With DFT-LDA, we obtain for AuSbO2 (space group R-3m) (at 2.5 GPa) (remark: doubtful) a N(E) within ~0.2 eV of E_F of 0.082 states/eV per atom.
With DFT-LDA, we obtain for ZrTaSi2 (space group #123) a N(E) within ~0.2 eV of E_F of 0.536 states/eV per atom and a Fermi-surface average of v_F of 4.411 10⁵ m/s.
Calculations on LiHfZr2 (space group #25) (at 1.5 GPa) with DFT (PBEsol) yield a N(E) within ~0.2 eV of E_F of 1.188 states/eV per atom.
With DFT (PBE), we obtain for LiAg2 (space group #10) (+1% uniaxial strain along [010]) a N(E) within ~0.2 eV of E_F of 0.253 states/eV per atom.
Calculations on B82 Ni2In with WC (remark: doubtful) yield a N(E) within ~0.2 eV of E_F of 0.647 states/eV per atom.
Calculations on AsSb (space group R3m) with DFT (PBE) (remark: doubtful) yield a N(E) within ~0.2 eV of E_F of 0.048 states/eV per atom.
Calculations on VTaC2 (space group #123) with DFT (r2SCAN) yield a N(E) within ~0.2 eV of E_F of 0.491 states/eV per atom and a Fermi-surface average of v_F of 5.339 10⁵ m/s.
Calculations on Pt3PdSi4 (space group #6) (+2% biaxial strain in the (010) plane, other dimensions held) with DFT (PBEsol) yield a N(E) within ~0.2 eV of E_F of 0.249 states/eV per atom and a half-trace of the in-plane stress tensor (compression negative) of 7.540 GPa.
With DFT (PBE), we obtain for Nb3W4 (space group #8) (+4.5% shear strain between [010] and [001]) (remark: doubtful: the differences between the cells may be largely numerical noise or rounding) a N(E) within ~0.2 eV of E_F of 0.554 states/eV per atom.
With DFT (r2SCAN), we obtain for PtAgCuNi (space group #47) (on the lattice of PtAgCuAl) (remark: doubtful: the average over energy may be far from the value at the Fermi level itself, and can even change the other way) a N(E) within ~0.2 eV of E_F of 0.847 states/eV per atom.
With PBE+D3(BJ), we obtain for In4Te3 (space group R-3m) a N(E) within ~0.2 eV of E_F of 0.469 states/eV per atom.
Calculations on Hf2Li (space group I4/mmm) with DFT-LDA yield a N(E) within ~0.2 eV of E_F of 0.565 states/eV per atom and a Fermi-surface average of v_F of 4.246 10⁵ m/s.
Calculations on HfTiNb2C2N2 (space group #156) (+2% uniaxial strain along [11-20]) with DFT (PBEsol) yield a N(E) within ~0.2 eV of E_F of 0.226 states/eV per atom.
With MS2, we obtain for TaMoCo6 (space group #187) a N(E) within ~0.2 eV of E_F of 0.842 states/eV per atom.
With revPBE, we obtain for Pt3Al (space group Pm-3m) (+3% uniaxial strain along [110], other dimensions held) a N(E) within ~0.2 eV of E_F of 0.684 states/eV per atom and a Fermi-surface average of v_F of 3.787 10⁵ m/s.
With DFT (PBEsol), we obtain for Nb3TiN4 (space group #187) a N(E) within ~0.2 eV of E_F of 0.354 states/eV per atom.
Calculations on TiTaC2 (space group #166) (+1% uniaxial strain along [0001]) with DFT (PBE) yield a N(E) within ~0.2 eV of E_F of 0.298 states/eV per atom and a Fermi-surface average of v_F of 6.781 10⁵ m/s.
With DFT (PBE), we obtain for B2 NiAl (space group Pm-3m) a N(E) within ~0.2 eV of E_F of 0.423 states/eV per atom, a Fermi-surface average of v_F of 6.949 10⁵ m/s and a total-energy difference E − E_Amm2 of -197.6 meV per atom.
Calculations on NiMo (space group #221) with PW91 yield a N(E) within ~0.2 eV of E_F of 1.605 states/eV per atom and a Fermi-surface average of v_F of 3.263 10⁵ m/s.
Calculations on TiNbCu6 (space group #25) with rSCAN yield a N(E) within ~0.2 eV of E_F of 0.484 states/eV per atom.
Calculations on Sr2TiRuO6 (space group #123) with LDA (VWN) yield a N(E) within ~0.2 eV of E_F of 0.376 states/eV per atom.
Calculations on VTiCN (space group #160) (+2.4% uniaxial strain along [0001]) with WC yield a N(E) within ~0.2 eV of E_F of 0.425 states/eV per atom and a Fermi-surface average of v_F of 4.123 10⁵ m/s.
With DFT (PBEsol), we obtain for RuNbO4 (space group #65) a N(E) within ~0.2 eV of E_F of 0.688 states/eV per atom.
With DFT (PBE), we obtain for La2RuAlO6 (space group #123) a N(E) within ~0.2 eV of E_F of 0.312 states/eV per atom, a DOS spin polarization near E_F of -19.24 % and a largest local magnetic moment (spin contribution) of 0.423 μB.